Computed values

With SevenNet-0 (machine-learned potential), we obtain for NdScO$_{4}$ [Cm] an energy of mixing from ScO2 and NdO2 in the C2/m structure of 56.56 meV/atom.